Calculated properties

TbPd5Ga2 [I4/mmm] | DFT (r2SCAN) | enthalpy of formation -0.81 eV/atom